Calculated properties

wz-ZnS with a cation-site Cd concentration of 50%, stress-free, Zn24Cd24S48 SQS supercell, one configuration by r2SCAN+rVV10 (remark: not checked against measurements) → longitudinal sound velocity v_33^D 5.14 km s⁻¹
wurtzite GaN co-doped with Be (4.17% of cation sites) and Zr (4.17% of cation sites), stress-free, Ga44Be2Zr2N48 SQS supercell, one configuration by GGA-PBEsol (remark: not checked against measurements) → longitudinal sound velocity v_33^D 7.79 km s⁻¹
wurtzite Al0.67Sc0.33N with Mg on 2.08% of the cation sites and Si on 2.08% of the cation sites, stress-free, one quasi-random Al30Sc16SiMgN48 cell by LDA → longitudinal sound velocity v_33^D 8.53 km s⁻¹
Se-doped wurtzite Zn0.67Mg0.33O (4.17% anion substitution), stress-free, Zn32Mg16O46Se2 SQS supercell, one configuration by LDA (remark: not checked against measurements) → longitudinal sound velocity v_33^D 6.67 km s⁻¹
wz-ZnS with a cation-site Cd concentration of 33.3%, stress-free, Zn32Cd16S48 SQS supercell, one configuration by r²SCAN (remark: not checked against measurements) → longitudinal sound velocity v_33^D 5.38 km s⁻¹
wurtzite ZnO with Be on 8.33% of the cation sites, (0001) film at +3% biaxial strain, one quasi-random Zn44Be4O48 cell by LDA (remark: not checked against measurements) → longitudinal sound velocity v_33^D 6.23 km s⁻¹
Zn0.67Mg0.33O (wurtzite), Sc content 8.33% of cation sites, compensating cation vacancies 4.17% of cation sites, stress-free, Zn26Mg16Sc4O48 SQS supercell, one configuration by LDA (remark: not checked against measurements) → longitudinal sound velocity v_33^D 5.78 km s⁻¹
wz-ZnO with a cation-site Ca concentration of 25%, (0001) layer biaxially strained by -2%, one Zn36Ca12O48 quasirandom cell, no configurational averaging by GGA-PBEsol (remark: not checked against measurements) → longitudinal sound velocity v_33^D 6.17 km s⁻¹